DFT results

TaPd8 intermetallic (space group I4/mmm) was studied in EAM (force field), where its Voigt–Reuss–Hill shear modulus equals 33.01 GPa, its aggregate Young's modulus Y (VRH) equals 93.00 GPa, its elastic tensor component C11 equals 227.4 GPa, its elastic tensor component C12 equals 108.0 GPa, its elastic tensor component C13 equals 168.5 GPa and its elastic tensor component C33 equals 195.6 GPa.
SrCaAs2P4 (space group P1) was studied in hybrid DFT (HSE06), where its Voigt–Reuss–Hill shear modulus equals 28.64 GPa, its aggregate Young's modulus Y (VRH) equals 71.95 GPa, its mixing enthalpy with respect to P-1 CaAsP2 and P-1 SrAsP2 equals 6.589 meV atom⁻¹, its Poisson's ratio (Hill) equals 0.256, its longitudinal wave velocity of the polycrystalline aggregate equals 4.860 km s⁻¹ and its transverse acoustic velocity v_T in polycrystalline form equals 2.783 km s⁻¹.
Within PET-OMat-S (machine-learned potential), IrRhPd (space group P-3m1) is found to have a Voigt–Reuss–Hill shear modulus of 109.3 GPa, an aggregate Young's modulus Y (VRH) of 283.5 GPa, an elastic tensor component C11 of 431.3 GPa, an elastic tensor component C12 of 161.0 GPa, an elastic tensor component C13 of 127.6 GPa and an elastic tensor component C33 of 404.8 GPa.
CuCdGaS3 (copper cadmium gallium sulfide) (space group Cm) was studied in DFT-PBEsol, where its Voigt–Reuss–Hill shear modulus equals 27.47 GPa, its aggregate Young's modulus Y (VRH) equals 73.44 GPa, its Poisson's ratio (Hill) equals 0.337, its longitudinal wave velocity of the polycrystalline aggregate equals 4.882 km s⁻¹, its transverse acoustic velocity v_T in polycrystalline form equals 2.424 km s⁻¹ and its Debye temperature (elastic) equals 297.2 K.
FePt4Ni7 intermetallic (space group P-1) was studied in EAM (force field), where its Voigt–Reuss–Hill shear modulus equals 58.00 GPa, its aggregate Young's modulus Y (VRH) equals 158.6 GPa, its Poisson's ratio (Hill) equals 0.367, its longitudinal wave velocity of the polycrystalline aggregate equals 4.353 km s⁻¹, its transverse acoustic velocity v_T in polycrystalline form equals 1.996 km s⁻¹ and its Debye temperature (elastic) equals 293.7 K.
Within SevenNet-0 (machine-learned potential), Sc3Hf3Ti2N8 (scandium hafnium titanium nitride) (space group R-3m) is found to have a Voigt–Reuss–Hill shear modulus of 109.6 GPa, an aggregate Young's modulus Y (VRH) of 287.2 GPa, an elastic tensor component C11 of 396.0 GPa, an elastic tensor component C12 of 175.5 GPa, an elastic tensor component C13 of 192.4 GPa and an elastic tensor component C33 of 364.7 GPa.
CaCuPd3Zn2 (space group Fmm2) was studied in PET-OMAD-S (machine-learned potential), where its Voigt–Reuss–Hill shear modulus equals 33.57 GPa, its aggregate Young's modulus Y (VRH) equals 91.81 GPa, its maximum zone-centre phonon frequency ω_max of the modelled cell equals 243.2 1/cm, its mixing enthalpy with respect to I4/mmm CaCu4Zn2 and I4/mmm CaPd4Zn2 equals -34.91 meV atom⁻¹, its Poisson's ratio (Hill) equals 0.367 and its longitudinal wave velocity of the polycrystalline aggregate equals 4.353 km s⁻¹.
Within PET-OMat-S (machine-learned potential), Pd2NiTe4 (space group C2/m) is found to have a Voigt–Reuss–Hill shear modulus of 26.56 GPa, an aggregate Young's modulus Y (VRH) of 71.36 GPa, a Poisson's ratio (Hill) of 0.343, a longitudinal wave velocity of the polycrystalline aggregate of 3.677 km s⁻¹, a transverse acoustic velocity v_T in polycrystalline form of 1.796 km s⁻¹ and a Debye temperature (elastic) of 212.7 K.
Zn4Al intermetallic (space group C2/m) was studied in PET-OMAD-S (machine-learned potential), where its Voigt–Reuss–Hill shear modulus equals 18.75 GPa, its aggregate Young's modulus Y (VRH) equals 52.31 GPa, its Poisson's ratio (Hill) equals 0.395, its longitudinal wave velocity of the polycrystalline aggregate equals 4.062 km s⁻¹, its transverse acoustic velocity v_T in polycrystalline form equals 1.692 km s⁻¹ and its Debye temperature (elastic) equals 233.0 K.
RbAgC2 (rubidium silver carbide) (space group P4/mmm) was studied in MACE-MPA-0 (machine-learned potential), where its Voigt–Reuss–Hill shear modulus equals 15.34 GPa, its aggregate Young's modulus Y (VRH) equals 39.93 GPa and its Poisson's ratio (Hill) equals 0.302.
Within PET-OMat-S (machine-learned potential), KRhSeS (space group C2/m) is found to have a Voigt–Reuss–Hill shear modulus of 30.60 GPa, an aggregate Young's modulus Y (VRH) of 77.77 GPa, a maximum zone-centre phonon frequency ω_max of the modelled cell of 293.4 1/cm, a mixing enthalpy with respect to P-3m1 KRhSe2 and P-3m1 KRhS2 of 11.05 meV atom⁻¹, a Poisson's ratio (Hill) of 0.271 and a longitudinal wave velocity of the polycrystalline aggregate of 4.527 km s⁻¹.
Within PET-OMAD-S+D3(BJ) (machine-learned potential), BaCuAs (space group P213) is found to have a Voigt–Reuss–Hill shear modulus of 18.67 GPa, an aggregate Young's modulus Y (VRH) of 50.08 GPa, an elastic tensor component C11 of 67.46 GPa, an elastic tensor component C12 of 45.29 GPa, an elastic tensor component C44 of 26.47 GPa and a Poisson's ratio (Hill) of 0.342.
Within DFT (r2SCAN), Hg2OS (space group I-42d) is found to have a Voigt–Reuss–Hill shear modulus of 8.15 GPa, an aggregate Young's modulus Y (VRH) of 23.61 GPa, an elastic tensor component C11 of 80.16 GPa, an elastic tensor component C12 of 70.39 GPa, an elastic tensor component C13 of 72.77 GPa and an elastic tensor component C33 of 84.90 GPa.
TaW6 (space group R-3) was studied in EAM (force field), where its Voigt–Reuss–Hill shear modulus equals 142.6 GPa, its aggregate Young's modulus Y (VRH) equals 367.9 GPa, its elastic tensor component C11 equals 484.4 GPa, its elastic tensor component C12 equals 196.4 GPa, its elastic tensor component C13 equals 192.2 GPa and its elastic tensor component C33 equals 494.4 GPa.
Within PET-OMat-S (machine-learned potential), W2Co3Pt4 intermetallic (space group C2/m) is found to have a Voigt–Reuss–Hill shear modulus of 109.5 GPa, an aggregate Young's modulus Y (VRH) of 285.5 GPa, a Poisson's ratio (Hill) of 0.304, a longitudinal wave velocity of the polycrystalline aggregate of 4.714 km s⁻¹, a transverse acoustic velocity v_T in polycrystalline form of 2.503 km s⁻¹ and a Debye temperature (elastic) of 345.6 K.
Within PET-OMat-S (machine-learned potential), MgScCuZn (space group F-43m) is found to have a Voigt–Reuss–Hill shear modulus of 37.60 GPa, an aggregate Young's modulus Y (VRH) of 96.27 GPa, an elastic tensor component C11 of 99.80 GPa, an elastic tensor component C12 of 59.66 GPa, an elastic tensor component C44 of 57.16 GPa and a Poisson's ratio (Hill) of 0.280.
Within PET-OMat-S (machine-learned potential), TiWCo5RuAl4 (space group Pmmm) is found to have a Voigt–Reuss–Hill shear modulus of 75.05 GPa, an aggregate Young's modulus Y (VRH) of 197.5 GPa, a maximum zone-centre phonon frequency ω_max of the modelled cell of 350.2 1/cm, a mixing enthalpy with respect to Pmmm TiWRu6Al4 and Pmmm TiWCo6Al4 of 25.41 meV atom⁻¹, a Poisson's ratio (Hill) of 0.316 and a longitudinal wave velocity of the polycrystalline aggregate of 5.898 km s⁻¹.
BaSrCu6O8 (barium strontium copper oxide) (space group Immm) was studied in DFT-PBEsol (remark: doubtful), where its Voigt–Reuss–Hill shear modulus equals 36.91 GPa, its aggregate Young's modulus Y (VRH) equals 97.16 GPa, its maximum zone-centre phonon frequency ω_max of the modelled cell equals 583.1 1/cm, its mixing enthalpy with respect to Cmmm BaCu3O4 and Cmmm SrCu3O4 equals 2.343 meV atom⁻¹, its Poisson's ratio (Hill) equals 0.316 and its longitudinal wave velocity of the polycrystalline aggregate equals 5.004 km s⁻¹.
Within PET-OMAD-S (machine-learned potential), GaAlPSb (space group Cm) is found to have a Voigt–Reuss–Hill shear modulus of 33.17 GPa, an aggregate Young's modulus Y (VRH) of 84.72 GPa, a Poisson's ratio (Hill) of 0.277, a Vickers hardness (empirical model) of 5.009 GPa, a longitudinal wave velocity of the polycrystalline aggregate of 5.010 km s⁻¹ and a transverse acoustic velocity v_T in polycrystalline form of 2.783 km s⁻¹.
Within PET-MAD-S 1.6 (machine-learned potential), La2GaSi5 (space group Amm2) is found to have a Voigt–Reuss–Hill shear modulus of 42.65 GPa, an aggregate Young's modulus Y (VRH) of 105.9 GPa, a maximum zone-centre phonon frequency ω_max of the modelled cell of 347.9 1/cm, a Poisson's ratio (Hill) of 0.241, a longitudinal wave velocity of the polycrystalline aggregate of 4.941 km s⁻¹ and a transverse acoustic velocity v_T in polycrystalline form of 2.885 km s⁻¹.
TiAu9 intermetallic (space group C2/m) was studied in EAM (force field), where its Voigt–Reuss–Hill shear modulus equals 26.30 GPa, its aggregate Young's modulus Y (VRH) equals 74.73 GPa, its Poisson's ratio (Hill) equals 0.421, its longitudinal wave velocity of the polycrystalline aggregate equals 3.306 km s⁻¹, its transverse acoustic velocity v_T in polycrystalline form equals 1.223 km s⁻¹ and its Debye temperature (elastic) equals 160.2 K.
Sr4SbAsBr2 (space group I-4m2) was studied in SevenNet-0 (machine-learned potential), where its Voigt–Reuss–Hill shear modulus equals 13.82 GPa, its aggregate Young's modulus Y (VRH) equals 37.21 GPa, its maximum zone-centre phonon frequency ω_max of the modelled cell equals 164.2 1/cm, its mixing enthalpy with respect to I41/amd Sr2SbBr and I41/amd Sr2AsBr equals 8.952 meV atom⁻¹, its Poisson's ratio (Hill) equals 0.346 and its longitudinal wave velocity of the polycrystalline aggregate equals 3.737 km s⁻¹.
Al2MoW4 intermetallic (space group R-3m) was studied in PET-OMat-S (machine-learned potential), where its Voigt–Reuss–Hill shear modulus equals 78.24 GPa, its aggregate Young's modulus Y (VRH) equals 209.0 GPa, its elastic tensor component C11 equals 364.0 GPa, its elastic tensor component C12 equals 171.1 GPa, its elastic tensor component C13 equals 113.5 GPa and its elastic tensor component C33 equals 382.8 GPa.
Ta4AuSiC2 (space group P-6m2) was studied in MACE-MPA-0 (machine-learned potential), where its Voigt–Reuss–Hill shear modulus equals 88.30 GPa, its aggregate Young's modulus Y (VRH) equals 231.9 GPa, its elastic tensor component C11 equals 338.2 GPa, its elastic tensor component C12 equals 149.6 GPa, its elastic tensor component C13 equals 154.1 GPa and its elastic tensor component C33 equals 274.9 GPa.
Pt5Ni (space group Pm) was studied in EAM (force field), where its Voigt–Reuss–Hill shear modulus equals 59.39 GPa, its aggregate Young's modulus Y (VRH) equals 164.9 GPa, its Poisson's ratio (Hill) equals 0.388, its longitudinal wave velocity of the polycrystalline aggregate equals 4.044 km s⁻¹, its transverse acoustic velocity v_T in polycrystalline form equals 1.730 km s⁻¹ and its Debye temperature (elastic) equals 239.1 K.
Within PET-OMAD-S (machine-learned potential), Ba5Se3STe (space group Cm) is found to have a Voigt–Reuss–Hill shear modulus of 20.38 GPa, an aggregate Young's modulus Y (VRH) of 51.76 GPa, a maximum zone-centre phonon frequency ω_max of the modelled cell of 175.1 1/cm, a mixing enthalpy with respect to I4/m Ba5Se4Te and I4/m Ba5S4Te of 2.171 meV atom⁻¹, a Poisson's ratio (Hill) of 0.270 and a longitudinal wave velocity of the polycrystalline aggregate of 3.593 km s⁻¹.
Ag3Rh3Co6Al4 intermetallic (space group Cm) was studied in PET-OMat-S (machine-learned potential), where its Voigt–Reuss–Hill shear modulus equals 57.08 GPa, its aggregate Young's modulus Y (VRH) equals 152.0 GPa, its maximum zone-centre phonon frequency ω_max of the modelled cell equals 334.9 1/cm, its Poisson's ratio (Hill) equals 0.331, its longitudinal wave velocity of the polycrystalline aggregate equals 5.188 km s⁻¹ and its transverse acoustic velocity v_T in polycrystalline form equals 2.606 km s⁻¹.
Within MACE-MPA-0 (machine-learned potential), YSiO (space group R-3m) is found to have a Voigt–Reuss–Hill shear modulus of 56.20 GPa, an aggregate Young's modulus Y (VRH) of 141.9 GPa, an elastic tensor component C11 of 181.7 GPa, an elastic tensor component C12 of 79.66 GPa, an elastic tensor component C13 of 48.78 GPa and an elastic tensor component C33 of 181.6 GPa.
Pd4Pt2CoAl2 (space group Cm) was studied in EAM (force field) (remark: doubtful: it relaxed to a cell whose proportions differ from the given one's by over 8%), where its Voigt–Reuss–Hill shear modulus equals 58.54 GPa, its aggregate Young's modulus Y (VRH) equals 160.0 GPa, its maximum zone-centre phonon frequency ω_max of the modelled cell equals 302.6 1/cm, its Poisson's ratio (Hill) equals 0.367, its longitudinal wave velocity of the polycrystalline aggregate equals 4.853 km s⁻¹ and its transverse acoustic velocity v_T in polycrystalline form equals 2.226 km s⁻¹.
Within PET-OMat-S (machine-learned potential), Ca3STe2 (space group P6_3/mmc) is found to have a Voigt–Reuss–Hill shear modulus of 21.79 GPa, an aggregate Young's modulus Y (VRH) of 55.57 GPa, an elastic tensor component C11 of 68.65 GPa, an elastic tensor component C12 of 26.70 GPa, an elastic tensor component C13 of 23.99 GPa and an elastic tensor component C33 of 85.08 GPa.
PbCdSn2Te4 (lead cadmium tin telluride) (space group Pmmm) was studied in DFT-PBEsol, where its Voigt–Reuss–Hill shear modulus equals 24.09 GPa, its aggregate Young's modulus Y (VRH) equals 61.95 GPa, its Poisson's ratio (Hill) equals 0.286, its longitudinal wave velocity of the polycrystalline aggregate equals 3.331 km s⁻¹, its transverse acoustic velocity v_T in polycrystalline form equals 1.824 km s⁻¹ and its Debye temperature (elastic) equals 193.6 K.
Within DFT-PBEsol, Na3LiCu2As2 (space group Pm) is found to have a Voigt–Reuss–Hill shear modulus of 19.27 GPa, an aggregate Young's modulus Y (VRH) of 48.79 GPa, a mixing enthalpy with respect to Cmcm Na2CuAs and Cmcm Li2CuAs of 21.66 meV atom⁻¹, a Poisson's ratio (Hill) of 0.266, a longitudinal wave velocity of the polycrystalline aggregate of 4.009 km s⁻¹ and a transverse acoustic velocity v_T in polycrystalline form of 2.264 km s⁻¹.